Calculated properties

With r2SCAN+rVV10 on rev-vdW-DF2 geometries, we obtain for an ordered monolayer of the carboxylic acid C8H8O2 (R-COOH → RCOO* + H*, R = benzyl, H* on a surface anion) on clean (10-10) facet of AlN (2.59 × 10¹⁴ molecules/cm², 2 per cell) (remark: not checked against measurements) a reaction energy per molecule relative to the uncoated surface and gas-phase molecules (negative = favorable) of -5.34 eV. With BEEF-vdW on rev-vdW-DF2 geometries, we obtain for an ordered monolayer of the thiol C8H18S (R-SH → RS* + ½ H2, R = octyl) on bare (111)-oriented palladium surface (3.81 × 10¹⁴ molecules/cm², 1 per cell) (remark: not checked against measurements; r2SCAN+rVV10's magnetism here may be an artefact) a reaction energy per molecule relative to the uncoated surface and gas-phase molecules (negative = favorable) of -1.62 eV and a work function of the bare surface of 5.48 eV. Calculations on an ordered monolayer of the carboxylic acid C13H26O2 (R-COOH → RCOO* + ½ H2, R = dodecyl) on bare Ni(111) (4.81 molecules per nm², 1 per cell) with rev-vdW-DF2 (remark: not checked against measurements) yield a reaction energy per molecule relative to the uncoated surface and gas-phase molecules (negative = favorable) of -1.80 eV, an area-normalized reaction energy with respect to the uncoated substrate and the vapor (negative values favorable) of -8.7 eV/nm² and a work function of the bare surface of 5.36 eV. With optB88-vdW on rev-vdW-DF2 geometries, we obtain for an ordered monolayer of the sulfonic acid C8H18O3S (R-SO3H → RSO3* + H*, R = octyl, H* on a surface anion) on clean (110) facet of RuO2 (3.4 × 10¹⁴ molecules/cm², 2 per cell) (remark: not checked against measurements; r2SCAN+rVV10's magnetism here may be an artefact; without spin, though the layer may be magnetic) a reaction energy per molecule relative to the uncoated surface and gas-phase molecules (negative = favorable) of -3.52 eV.